Ti3WSi8 (C222), Ge(Si) defect (next to 9 Si, 4 Ti and 1 W), sublattice concentration 1/16
functional: r2SCAN
substitutional energy: 0.46 eV

Ag2CrBr6 (R-3)
functional: PBEsol+DMFT
calculated Eg: 0.00 eV